First-principles data

scheelite calcium tungstate, (001) biaxial strain, ε = -1% by MACE-MPA-0 (machine-learned potential) => strain energy 1.355 meV atom⁻¹, direction-averaged in-plane stress σ<sub>ip</sub> (positive for tension) -1.630 GPa
YPt<sub>2</sub>InP in #129, pressure: 5 GPa by LDA+SOC => electronic density of states near the Fermi level (within about 0.2 eV) 0.579 states/eV per atom
ScGa<sub>3</sub>O<sub>6</sub> in #146 by DFT-LDA => electron effective mass 0.32 m₀
Sr2TiSnO6 in I4/m, +0.8% uniaxial strain along [001] by rigid-ion Morse (force field) (remark: doubtful) => strain energy 0.496 meV atom⁻¹, uniaxial stress (+ tensile, − compressive) 1.502 GPa